DFT results

Formula, Case, Theory, Remark, Result
one Se atom on free-standing pristine monolayer 1H-MoS2, -, RPBE-D3(0) on r2SCAN+rVV10 geometries, "r2SCAN+rVV10 missed the one such barrier measured; bonds of the sheet break open; the guest pulls one of the sheet's atoms from its place; partly strain, at r2SCAN+rVV10's lattice constant", energy relative to the free atom (at the transition state for passing through) 5.16 eV
one N atom on free-standing graphene with a divacancy whose 4 rim atoms each carry one H, -, r2SCAN+rVV10, r2SCAN+rVV10 missed the one such barrier measured, energy relative to the free atom (at the transition state for passing through) -0.04 eV; energy relative to ½ N2 (at the transition state for passing through) 4.73 eV; energy relative to an adatom on the pristine sheet (at the transition state for passing through) 0.41 eV
one Re atom on free-standing monolayer 1H-MoTe2 with one Te vacancy in the upper face, -, rev-vdW-DF2 on r2SCAN+rVV10 geometries, the same calculation in r2SCAN+rVV10 missed its lab check; the top is a crossing of two electronic states, energy relative to the free atom (at the transition state for passing through) -1.23 eV; energy relative to an adatom on the pristine sheet (at the transition state for passing through) 0.30 eV
single N atom on free-standing 1L h-BN with a 21.8° 5–7 tilt grain boundary and B–B bonds, "the relaxed defect's two sides differ, and one is called the upper", r2SCAN+rVV10, r2SCAN+rVV10 missed the one such barrier measured; bonds of the sheet break open; changing places with one of the sheet's atoms may be far easier, energy relative to the free atom (at the transition state for passing through) -1.54 eV; energy relative to ½ N2 (at the transition state for passing through) 3.24 eV; energy relative to an adatom on the pristine sheet (at the transition state for passing through) -1.36 eV
one Ti adatom on freestanding perfect 1H-WSe₂ monolayer with the in-plane lattice expanded by 2% biaxially, -, r2SCAN+rVV10, this method missed its lab check, energy relative to the free atom (at the transition state for passing through) -1.14 eV; energy relative to bulk Ti (at the transition state for passing through) 3.74 eV
isolated Si atom on free-standing graphene containing a 21.8° tilt GB composed of five- and seven-membered rings, -, HSE06-D3(BJ) on r2SCAN+rVV10 geometries, "r2SCAN+rVV10 missed the one such barrier measured; bonds of the sheet break open; partly strain, at r2SCAN+rVV10's lattice constant", energy relative to the free atom (at the transition state for passing through) 2.67 eV; energy relative to an adatom on the pristine sheet (at the transition state for passing through) 3.21 eV
one S atom on free-standing graphene with a four-atom hole (one C and its three neighbours), -, r2SCAN+rVV10, "not checked against measurements; roughly relaxed, and needn't be a minimum or a saddle", energy relative to the free atom (held at the neck of the widest channel) 0.55 eV
one Sr atom on free-standing monolayer 1H-MoS2 with three empty S columns about one ring, -, RPBE on r2SCAN+rVV10 geometries, the same calculation in r2SCAN+rVV10 missed its lab check, energy relative to the free atom (at the transition state for passing through) 1.13 eV; energy relative to an adatom on the pristine sheet (at the transition state for passing through) 1.83 eV
one Se atom on free-standing graphene with a four-atom hole (one C and its three neighbours), -, HSE06-D3(BJ) on r2SCAN+rVV10 geometries, "r2SCAN+rVV10 missed the one such barrier measured; bonds of the sheet break open; partly strain, at r2SCAN+rVV10's lattice constant", energy relative to the free atom (at the transition state for passing through) -3.54 eV
"Sr/1H-NbS₂ monolayer with one upper-face S monovacancy (one Sr atom, no substrate)", -, r2SCAN+rVV10 on rev-vdW-DF2 geometries, "this method missed its lab check; noisy, as this method makes the sheet falsely magnetic", energy relative to the free atom (at the transition state for passing through) 0.29 eV; energy relative to an adatom on the pristine sheet (at the transition state for passing through) 5.61 eV
lone zirconium atom on a free-standing one-layer 1T-HfSe₂ membrane with one missing Se atom in the top face, -, rev-vdW-DF2 on r2SCAN+rVV10 geometries, the same calculation in r2SCAN+rVV10 missed its lab check; may not be converged, energy relative to the free atom (at the transition state for passing through) -3.57 eV; energy relative to an adatom on the pristine sheet (at the transition state for passing through) 1.56 eV
one Br atom on free-standing graphene with a single C vacancy whose 3 rim atoms are replaced by N, -, r2SCAN+rVV10, r2SCAN+rVV10 missed the one such barrier measured; bonds of the sheet break open, energy relative to the free atom (at the transition state for passing through) 5.44 eV; energy relative to ½ Br2 (at the transition state for passing through) 6.60 eV; energy relative to an adatom on the pristine sheet (at the transition state for passing through) 6.18 eV
"lone Na adatom on a suspended 1H-MoS₂ sheet, one layer thick, strained 4% in biaxial tension, with two nearest S vacancies on opposite surfaces", -, rev-vdW-DF2 on r2SCAN+rVV10 geometries, "the same calculation in r2SCAN+rVV10 missed its lab check; the highest hop lies on one face, not in the crossing", energy relative to the free atom (at the transition state for passing through) 0.86 eV; energy relative to an adatom on the pristine sheet (at the transition state for passing through) 2.65 eV
"one Sc atom on suspended single-layer 1H-MoTe₂ with two vertically aligned Te vacancies, one per face", -, HSE06+rVV10 on r2SCAN+rVV10 geometries, the same calculation in r2SCAN+rVV10 missed its lab check, energy relative to the free atom (at the transition state for passing through) -3.98 eV; energy relative to an adatom on the pristine sheet (at the transition state for passing through) -2.40 eV
single Sr atom on free-standing graphene with a six-atom vacancy (one ring removed) whose 6 edge atoms are each terminated by one F, -, RPBE on r2SCAN+rVV10 geometries, the same calculation in r2SCAN+rVV10 missed its lab check, energy relative to the free atom (at the transition state for passing through) -0.46 eV; energy relative to an adatom on the pristine sheet (at the transition state for passing through) -0.09 eV
one Cd atom on a substrate-free InSe single layer with an isolated Se vacancy in the uppermost Se plane, -, r2SCAN+rVV10, this method missed its lab check, energy relative to the free atom (at the transition state for passing through) 0.90 eV; energy relative to bulk Cd (at the transition state for passing through) 2.23 eV; energy relative to an adatom on the pristine sheet (at the transition state for passing through) 1.09 eV